Simulation summary

At the r2SCAN level, Ti3VFe2 (space group P4/mmm, #123) shows a net moment of 0.1 μB/atom.
According to HSE06 + SOC, grumiplucite (Bi2HgS4) (space group C2/m) has a undoped conductivity over relaxation time (best conducting, 600 K) of 1e-05 ×10¹⁸ per Ω m s, a undoped conductivity over relaxation time (second, 600 K) of 7.3e-06 ×10¹⁸ per Ω m s and a undoped conductivity over relaxation time (third, 600 K) of 5.5e-06 ×10¹⁸ per Ω m s.
At the r2SCAN level, Ti3RuSe6 (space group R-3, #148) shows an elastic constant (C12) of 29.2 GPa and an elastic constant (C14) of -1.6 GPa.
According to r²SCAN+U, Ca2W3O8 (space group Cm, #8) has a rms displacement along one axis at 298 K (Ca) of 0.076 Å, a rms displacement along one axis at 298 K (W) of 0.054 Å and a rms displacement along one axis at 298 K (O) of 0.074 Å.
According to r2SCAN, BaAlSi5O2N7 (space group P1, #1) has a rms displacement at 298 K (Si, a) of 0.052 Å, a rms displacement at 298 K (Si, b) of 0.055 Å, a rms displacement at 298 K (Si, c) of 0.056 Å, a rms displacement at 298 K (O, a) of 0.095 Å, a rms displacement at 298 K (O, b) of 0.079 Å and a rms displacement at 298 K (O, c) of 0.075 Å.
According to r2SCAN, RuAu2Zn5 (space group I4/mmm, #139) has a field gradient Vzz (Au) of 7.16 ×10²¹ V/m² and a field gradient's asymmetry (Au) of 0.00.
At the HSE06 + SOC level, electron carriers in Li2B6O9F2 (space group Cc, #9) shows a Seebeck coefficient at 600 K (doping 1e+21 per cm³) of -27 μV/K.
At the r²SCAN+rVV10 with HSE06 band edges level, a vacant Te site (Va_Te) in Cu6NbVTe8 (space group P-42m, #111) (4n site at (0.25, 0.25, 0.37)) (remark: further charges may be stable) shows a unpaired electrons (charge 0) of 2.